First-principles data

According to r2SCAN meta-GGA, K2Pb3F8 (space group C2/m, #12) has a calculated direct band gap of 3.73 eV and a calculated E_gap with SO coupling of 3.40 eV. At the r2SCAN+U level, Ca2FeIrO6 (space group C2/m, #12) shows a spontaneous magnetization of 0.71 T and a spin polarization of the density of states at the Fermi level of -100 %. At the r2SCAN meta-GGA level, Mn3Co3Si2 (space group R3m) shows an average QTAIM atomic volume of Mn of 10.2 Å^3, an average QTAIM atomic volume of Co of 11.4 Å^3 and an average QTAIM atomic volume of Si of 12.4 Å^3. According to r2SCAN meta-GGA, VMnRuGa (space group F-43m, #216) has an average net Bader charge per V atom of 0.94 e, an average net Bader charge per Mn atom of 0.21 e, an average net Bader charge per Ru atom of -1.14 e and an average net Bader charge per Ga atom of -0.01 e. At the HSE06 hybrid DFT level, ErAgTe2 (space group P-421m, #113) (remark: 4f levels left out) shows a calculated band gap of 1.41 eV. According to r2SCAN+U, Ni2PdO4 (space group Cmmm, #65) has an electron effective mass of 0.83 m0. At the r2SCAN meta-GGA level, Rh2CoSn (space group I4/mmm) shows a plasma frequency of 4.65 eV, a square root of the mean-square Fermi velocity of 6.00 ×10⁵ m/s, a ρ0 × λ of 16.4 ×10⁻¹⁶ Ω m², a lowest Drude plasma frequency of 4.02 eV, a maximum plasma energy ħω_p of 5.70 eV and a figure of merit ρλ along the optimal transport axis of 9.30 ×10⁻¹⁶ Ω m². According to r2SCAN meta-GGA, Zr3Au4Al2 (space group C2/m, #12) has an average QTAIM atomic volume of Zr of 14.6 Å^3, an average QTAIM atomic volume of Au of 25.5 Å^3 and an average QTAIM atomic volume of Al of 9.3 Å^3. According to r2SCAN meta-GGA, La2PdGa2 (space group C2/m, #12) has a volume per atom of 23.5 Å³/atom. According to r2SCAN meta-GGA, Y3Au4Sn2Si2 (space group Immm, #71) has a plasma frequency of 2.70 eV, a square root of the mean-square Fermi velocity of 4.71 ×10⁵ m/s, a ρ0 × λ of 37.2 ×10⁻¹⁶ Ω m², a lowest Drude plasma frequency of 1.74 eV, a maximum plasma energy ħω_p of 3.93 eV and a figure of merit ρλ along the optimal transport axis of 19.7 ×10⁻¹⁶ Ω m². At the r2SCAN meta-GGA level, Ca2FeIr4Ge3 (space group P-4m2, #115) shows a compression modulus of 150 GPa. According to r2SCAN+rVV10, C5H10Cl2O2 (space group Cc, #9) has a number of electrons in occupied 3p states per Cl atom of 5.2 and a VBM-referenced center of mass of the occupied Cl 3p partial DOS of -1.64 eV. According to r2SCAN+U, Y4NiMn3O12 (space group P-1) has a C45 of 1.8 GPa, a C46 of -1.1 GPa and a C56 of -0.1 GPa. According to r2SCAN + SOC, Cs3CaSn2Br9 (space group P-3m1) has a VB spin splitting of 0.00 meV, a VB spin-splitting coefficient α of 0.00 eV Å, a conduction-band spin splitting Δc of 0.00 meV and a conduction-band spin-splitting constant α of 0.00 eV Å. At the r2SCAN meta-GGA level, ScMg2Au3 (space group P-3m1, #164) shows a volume per atom of 18.1 Å³/atom. At the r2SCAN meta-GGA level, IrSnAs (space group P21/c) shows an Ir-5d N(EF) per eV per Ir atom of 0.33, a Sn-5s N(EF) per eV per Sn atom of 0.027, a Sn-5p N(EF) per eV per Sn atom of 0.34, an As-4s N(EF) per eV per As atom of 0.024 and an As-4p N(EF) per eV per As atom of 0.36. At the r2SCAN meta-GGA level, NaGeNbO5 (space group P21/c, #14) shows a K/μ of 1.80, a longitudinal wave velocity of 5.70 km/s, a speed of sound (transverse waves) of 3.22 km/s, a mean acoustic wave velocity of 3.58 km/s, a θ_Debye of 455 K and a minimal lattice thermal conductivity (k_min) of 1.2 W/(m K). At the r2SCAN meta-GGA level, CaPtP (space group P213, #198) shows an optical dielectric constant (real part, 633 nm) of 7.0 and an imaginary part of the dielectric function at 633 nm of 14. At the r2SCAN meta-GGA level, VNi6Al (space group P4/mmm, #123) shows an imaginary dielectric function ε2 (interband only) at 3 eV of 15 and an imaginary dielectric function ε2 (interband only) at 5 eV of 5.8. According to r2SCAN meta-GGA, BaNiIrSi2 (space group I-4m2) has a plasma frequency of 3.55 eV, a square root of the mean-square Fermi velocity of 4.48 ×10⁵ m/s, a ρ0 × λ of 18.7 ×10⁻¹⁶ Ω m², a lowest Drude plasma frequency of 1.89 eV, a maximum plasma energy ħω_p of 4.13 eV and a figure of merit ρλ along the optimal transport axis of 13.9 ×10⁻¹⁶ Ω m². According to r2SCAN meta-GGA, YIr6Si4 (space group P-6m2, #187) has a DOS at EF with SOC of 0.29 per eV per atom and a cohesive energy with SOC of 6.43 eV atom⁻¹. At the r2SCAN meta-GGA level, RbKF2 (space group R-3m, #166) shows a conduction-band effective mass parallel to the ab plane of 0.51 m0 and an electron m* (∥ c) of 0.53 m0. According to HSE06 hybrid DFT, Dion–Jacobson layered perovskite rubidium calcium tantalate has a calculated band gap of 3.69 eV. According to r2SCAN+rVV10, Ba2TeBr2 (space group P-3m1, #164) has a distance between the nearest barium and bromine atoms of 3.24 Å and a distance between the nearest barium and tellurium atoms of 3.57 Å.